Ca2RhPt3Si4 (P-4m2) | DFT-r2SCAN | average volume per atom 17.0 A^3/atom